ωB97X-D3(BJ) run on entrance-channel complex of the protolysis In(CH3)3(g) + (CH3)2NNH2(g) → In(CH3N(CH3)NH)(CH3)2(g) + CH4(g), singlet finished: r(In–C) of the scissile bond = 2.18 angstrom, In-C MBO (bond broken on reaction) = 1.02, r(H–N) of the scissile bond = 1.02 angstrom, H-N MBO (bond broken on reaction) = 0.98, In–N separation for the bond created by the reaction = 2.40 angstrom, MBO of the In–N bond that forms in the reaction = 0.22